DFT results

GGA-PBEsol run on intermetallic HoNi4Au (space group F-43m), iron-for-nickel substitution (Fe_Ni), 25% Fe substitution finished: maximum local spin moment = 3.712 Bohr magnetons
r2SCAN+D3(BJ) run on hexagonal GaTe (space group P6_3/mmc), carbon-for-gallium substitution (C_Ga), 1 out of 16 finished: D(E) averaged from about 0.4 eV below to about 0.4 eV above EF = 0.086 states/eV per atom
LAK run on NbN (space group I41md) (remark: doubtful: it includes the strain energy of another functional's geometry) finished: E_f = -1.24 eV/atom [experiment: NbN (phase not stated): formation enthalpy -59 kcal/mol, or -1.28 eV/atom (298 K)]
SevenNet-l3i5 (machine-learned potential) run on Al2Ti2GeO9 (space group C2/m) finished: bulk elastic modulus = 119 GPa